Simulation summary

ZrGe (zirconium monogermanide) (Cmcm) by HISS+SOC (remark: doubtful: it includes the strain energy of another functional's geometry) → total energy with respect to the Fm-3m structure -36.84 meV/atom
Sr2AuP (R3m) by r²SCAN → total energy with respect to the Fm-3m structure 31.45 meV/atom